Simulation summary

crystal  case  functional  remark  result
amorphous SiO2 with 4.1 OH per nm²  etch step (*O)3SiF + PF3(g) → (*O)2SiF2 + *OPF2 (PF3 breaking the Si-O back bond), at the Si that starts bonded to F at 1.58, O at 1.60, O at 1.61 and O at 1.63 Å, whose 1.63 Å bond breaks, 1.45 nm² cell  r2SCAN+rVV10  this method missed its lab check on barriers; one patch of a glass that a learned potential made; one site of one small amorphous model; the reference surface relaxed to a lower form; the surface is metastable, as it has a lower form  activation energy from the adsorbed state 2.00 eV; saddle-point energy relative to the separated-reactant asymptote 1.55 eV; ΔE‡_rev 2.84 eV; effective activation energy Ea,eff (greatest rise from any state to any later state) 2.00 eV
fluorinated wurtzite ZnO (101̄0) surface with an F coverage of 11.9 nm⁻²  ligand transfer F* + BBr3 → Br* + BFBr2, which hands Br to a top Zn atom (originally bonded to 4 F and 1 O), 1.34 nm^2 surface supercell  ωB97M-V//r2SCAN+rVV10  r2SCAN+rVV10 missed its lab check on barriers; a barrierless path may exist; a higher saddle may lie on the way; much of the barrier may be the way back from a partly reacted state; the barrier may be largely the molecule's release from another site; the surface is metastable, as it has a lower form  activation energy from the adsorbed state 0.58 eV; saddle-point energy relative to the separated reactants -0.47 eV; barrier for the reverse step, starting from the adsorbed products 1.95 eV; overall barrier including desorption (largest rise from any state to a later one) 1.02 eV
CaMgSi₂O₆ in the amorphous state  reaction Mg-O + H2O → Mg-OH + H-O of one molecule with one Mg-O bond, at one 1.97 Å bond picked as typical, with the attacked Mg bonded to 6 O, and the leaving O to 1 Si, 1 Mg and 1 Ca at angles of 101° and 129° to the bond  PBE0-D3(BJ) on r2SCAN+rVV10 geometries  barely checked against measurements; a learned potential made the glass; other bonds change too; probably about 0.2 eV too low, to judge by coupled cluster on molecules; the search is unsure in glasses with a metal; includes the molecule's move from another atom, where it may react more easily; the attacked bond doesn't fully break  activation energy relative to the molecule's lowest-energy state next to the bond 1.39 eV
amorphous Si₃N₄, surface groups: 4.3 NH₂/nm² + 4.3 NH/nm²  reaction [C5H7O2]* + Ru(EtCp)(dmpd) → dmpd* + [C5H7O2]Ru(EtCp) (Ru(EtCp)(dmpd) = (2,4-dimethylpentadienyl)(ethylcyclopentadienyl)ruthenium) at a full inhibitor layer of acetylacetone (enol) (bound by Hacac + NH2* → C5H7O2* + NH3; 3.4 per nm²), less one molecule per cell,, simulation cell cross-section 1.16 nm²  HSE06-D3(BJ)//r2SCAN+rVV10  not checked against measurements; crowded by its periodic images; from a constrained structure, not a true saddle; its edge-sharing tetrahedra may be unusually reactive; one patch of a glass that a learned potential made; the slab has a lower form  activation barrier from the adsorbed state 7.35 eV
clean W(110)  reaction MoCl5 → MoCl4* + Cl* at a full inhibitor layer of butyl(dimethylamino)dimethylsilane (bound by SiMe2(nBu)(NMe2) → SiC8H20N* + ½ H2; 2.0 per nm²), less one molecule per cell,, simulation cell cross-section 1.48 nm²  optB88-vdW//r2SCAN+rVV10  not checked against measurements; from a constrained structure, not a true saddle; its electronic state is in doubt  activation barrier from the adsorbed state 0.41 eV
TiN (100), bare  reaction [C4H9O3P]H* + RuO4 → [C4H9O3P]ORuO2(OH)* at a full inhibitor layer of butylphosphonic acid (bound by BuPO3H2 → PC4H10O3* + ½ H2; 5.6 per nm²), simulation cell cross-section 1.78 nm²  rev-vdW-DF2//r2SCAN+rVV10  not checked against measurements; an unconfirmed saddle; its electronic state is in doubt; the adsorbed precursor is ionized, so this holds only at about one per cell  activation barrier from the adsorbed state 1.41 eV
bare Si(001) slab with 2×1 surface periodicity  reaction NH3(g) → NH2* + H* (dissociative adsorption) at facing atoms of two dimer rows (bare Si and bare Si), slab area 2.36 nm² per cell  RPBE//r2SCAN+rVV10  r2SCAN+rVV10 missed its lab check on barriers; the path was followed in a higher electronic state  activation energy from the adsorbed state 1.20 eV; saddle-point energy relative to the reactant asymptote 0.11 eV; ΔE‡_rev 1.49 eV
InF3(01-12)  ligand transfer F* + SiCl2(CH3)2 → Cl* + SiFCl(CH3)2, which hands Cl to a top In atom (originally bonded to 6 F), 1.17 nm² cell  ωB97M-V//r2SCAN+rVV10  r2SCAN+rVV10 missed its lab check on barriers  activation energy from the adsorbed state 0.24 eV; saddle-point energy relative to the separated reactants -0.26 eV; barrier for the reverse step, starting from the adsorbed products 0.97 eV; overall barrier including desorption (largest rise from any state to a later one) 0.45 eV
OH-terminated amorphous Ta₂O₅ (4.7 OH nm⁻²)  reaction HfCpCl3 → Hf(C5H5)Cl2* + Cl* (HfCpCl3 = trichloro(cyclopentadienyl)hafnium), simulation cell cross-section 1.27 nm²  HSE06-D3(BJ)//r2SCAN+rVV10  r2SCAN+rVV10 missed its lab check on barriers; includes a surface proton's move; one patch of a glass that a learned potential made; the saddle may be that of another motion; the slab has a lower form  activation barrier from the adsorbed state 0.92 eV
otherwise clean pseudomorphic Si₀.₅Ge₀.₅(001)-2×1 on Si (−2.0% in-plane strain)  reaction Cl* + H* → HCl(g) (recombinative desorption) at the two atoms of one dimer (Ge-Cl and Ge-H), periodic surface cell, 2.36 nm²  RPBE//r2SCAN+rVV10  r2SCAN+rVV10 missed its lab check on barriers; one random arrangement of the alloy; the reference surface relaxed to a lower form  forward activation energy 1.53 eV; ΔE‡_rev (adsorbed products) 0.18 eV; overall energy barrier including desorption (largest rise from any state to a later one) 1.53 eV
hydroxylated α-Al₂O₃(0001) with 15.3 bridging OH/nm²  reaction (O)2AlCl* + H2O → (O)2Al(OH)* + HCl (co-reactant's ligand exchange; following O-H* + AlCl3 → O-AlCl2* + HCl and then O-H* + O-AlCl2* → (O)2AlCl* + HCl; the grafted Al is bonded to two O and one OH of the surface), periodic surface cell, 1.37 nm²  HSE06-D3(BJ)//r2SCAN+rVV10  r2SCAN+rVV10 missed its lab check on barriers; the saddle may be that of another motion  activation energy from the adsorbed state 0.62 eV; ΔETS with reactants at infinite separation as reference -0.03 eV; reverse reaction barrier measured from an intermediate 0.28 eV; overall energy barrier including desorption (largest rise from any state to a later one) 1.29 eV
(100) surface of HfF₄  ligand transfer F* + BBr3 → Br* + BFBr2, which hands Br to a top Hf atom (originally bonded to 6 F), 1.52 nm^2 surface supercell  rev-vdW-DF2//r2SCAN+rVV10  r2SCAN+rVV10 missed its lab check on barriers; a lower path may exist  activation energy from the adsorbed state 0.25 eV; saddle-point energy relative to the separated reactants -0.12 eV; barrier for the reverse step, starting from the adsorbed products 0.23 eV; overall barrier including desorption (largest rise from any state to a later one) 0.25 eV
Cl-covered Ag(111) (0.9 Cl atoms per nm² on the terrace)  etch step *Ag + *Cl → AgCl(g) (the Ag is an adatom, and takes Cl from the terrace), 1.15 nm^2 surface supercell  r2SCAN+rVV10  not checked against measurements; the saddle may be that of another motion  barrier height 0.08 eV; barrier for the reverse step, starting from the adsorbed products 0.06 eV; overall barrier including desorption (largest rise from any state to a later one) 2.46 eV
bare NiAl(110)  etch step HBr(g) → Br (on 1 Al and 2 Ni) + H (on 1 Al and 1 Ni) (HBr breaking its H-Br bond), 0.92 nm² cell  RPBE//r2SCAN+rVV10  not checked against measurements  activation energy from the adsorbed state 0.13 eV; saddle-point energy relative to the separated reactants 0.14 eV; backward reaction barrier 0.89 eV
amorphous MoO₃ with 4.1 × 10¹⁴ OH/cm² (model of Mo native oxide)  reaction SiMe3(NMe2) → SiMe3* + NMe2* (SiMe3(NMe2) = (dimethylamino)trimethylsilane), simulation cell cross-section 1.46 nm²  HSE06-D3(BJ)//r2SCAN+rVV10  r2SCAN+rVV10 missed its lab check on barriers; a lower, reacted state exists; an electron probably moves on adsorption; one patch of a glass that a learned potential made; the adsorbed molecule is an ion  activation barrier from the adsorbed state 1.08 eV
OH-terminated amorphous TiO₂ (4.1 OH nm⁻²)  reaction O-H* + HfCpCl3 → O-Hf(C5H5)Cl2* + HCl (HfCpCl3 = trichloro(cyclopentadienyl)hafnium), simulation cell cross-section 1.46 nm²  rev-vdW-DF2//r2SCAN+rVV10  r2SCAN+rVV10 missed its lab check on barriers; one patch of a glass that a learned potential made  activation barrier from the adsorbed state 0.57 eV; ΔE‡ relative to the separated reactants -0.88 eV
H-terminated Si(001)-(2×1) apart from the reaction site, with one P atom in the nearest equivalent top-layer site not bonded to the reaction site  reaction Cl* + H* → HCl(g) (recombinative desorption) at neighbouring atoms of two dimers in one row (Si-Cl and Si-H), P with no H attached, in-plane cell area 2.36 nm2  RPBE//r2SCAN+rVV10  r2SCAN+rVV10 missed its lab check on barriers; a lower path may exist  forward activation energy 2.70 eV; ΔE‡_rev (adsorbed products) -0.13 eV; overall energy barrier including desorption (largest rise from any state to a later one) 2.83 eV
clean Cu(111)  reaction TaCl5 → TaCl4* + Cl*, simulation cell cross-section 0.88 nm²  RPBE//r2SCAN+rVV10  r2SCAN+rVV10 missed its lab check on barriers  activation barrier from the adsorbed state 0.21 eV; ΔE‡ relative to the separated reactants 1.13 eV
hydroxylated (010) surface of β-Ga₂O₃ with terminal and bridging OH densities of 5.8 and 5.8 nm⁻², respectively  reaction O-H* + InCl3 → O-InCl2* + HCl (first ligand exchange), periodic surface cell, 1.37 nm²  HSE06-D3(BJ)//r2SCAN+rVV10  r2SCAN+rVV10 missed its lab check on barriers; no saddle was found  activation energy from the adsorbed state 2.28 eV
bare C54 TiSi₂(001) surface  reaction Ru(cymene)(chd) → Ru(cymene)* + chd* (with further changes of bonds; Ru(cymene)(chd) = (1,3-cyclohexadiene)(p-cymene)ruthenium), simulation cell cross-section 1.57 nm²  RPBE//r2SCAN+rVV10  r2SCAN+rVV10 missed its lab check on barriers; a higher saddle may lie on the way; the adsorbed molecule has a nearly broken bond; the slab has a lower form  activation barrier from the adsorbed state 0.03 eV
bare tetragonal W2N(001), of the β-Mo2N type  reaction H2 → H* + H* (on the surface's metal atoms), simulation cell cross-section 1.46 nm²  RPBE//r2SCAN+rVV10  r2SCAN+rVV10 missed its lab check on barriers; its electronic state is in doubt; the adsorbed molecule has a nearly broken bond; the slab has a lower form  activation barrier from the adsorbed state 0.05 eV
bare Co(0001)  reaction MoOCl4 → MoOCl3* + Cl*, 0.84 nm² cell  rev-vdW-DF2//r2SCAN+rVV10  r2SCAN+rVV10 missed its lab check on barriers; a lower path may exist; its electronic state is in doubt; the adsorbed molecule has a nearly broken bond  activation barrier from the adsorbed state 0.18 eV
otherwise H-covered 4H-SiC(0001) with bilayer steps  reaction Br* + H* → HBr(g) (recombinative desorption) at two neighbouring atoms of a step's edge (C-Br and C-H), 2.62 nm² cell  RPBE//r2SCAN+rVV10  r2SCAN+rVV10 missed its lab check on barriers; a spin crossing wasn't calculated; no saddle was found  forward activation energy 2.51 eV
otherwise clean GaN(11-20)  reaction H2O(g) + CH3* → OH* + CH4(g) (exchange with a surface group; the molecule's H atom bonds to the surface group's C atom, and the rest of the molecule stays on the surface) at a surface Ga atom, a neighbouring N bears H, 1.14 nm² cell  r2SCAN+rVV10  not checked against measurements; the saddle covers only part of the step  activation energy from the adsorbed state 1.33 eV; saddle-point energy relative to the reactant asymptote -0.33 eV; overall energy barrier including desorption (largest rise from any state to a subsequent one) 1.46 eV